* Ca3LaAu4 (No. 229), neutral lanthanum-on-gold antisite (La_Au), cell size N_atoms = 32: r2SCAN-L D(E) averaged from about 0.4 eV below to about 0.4 eV above E_F 0.684 states/eV per atom
* HfCoZn (No. 11): r2SCAN atomic volume 14.8 Å^3/atom
* MgB7 (No. 12), oxygen substitutional on boron (O_B) (site 1 of 5), 1-in-56 replacement: r2SCAN a 10.09 angstrom, unit-cell parameter b 10.45 angstrom, unit-cell parameter c 5.997 angstrom, per-atom volume change ΔV/V_0 0.957 %
* ScZrZn2 (P4/mmm), (110) surface, 11.5 Å film: SCAN+rVV10 E_vac − E_F 4.02 eV
* PdNi2Sn4 (No. 2): r2SCAN D(E) averaged from about 0.4 eV below to about 0.4 eV above E_F 0.385 states/eV per atom
* (110) Ta8Ru surface (No. 139), 13.8 Å thick film: r2SCAN average nearest-neighbor distance ⟨d_NN⟩ 2.771 angstrom, film thickness t from the outermost nuclear positions 11.47 angstrom, shortest interatomic distance 2.689 angstrom
* (11-20) NaTl2CrCl6 surface (No. 164), 10.3 Å thick film: r2SCAN+rVV10 magnetic moment 0.30 μ_B/atom
* Mn3Se4Te2 (No. 156), neutral manganese vacancy (V_Mn) (site 2 of 3), cell size N_atoms = 36: HISS maximum spin magnetic moment on a single atom 4.081 Bohr magnetons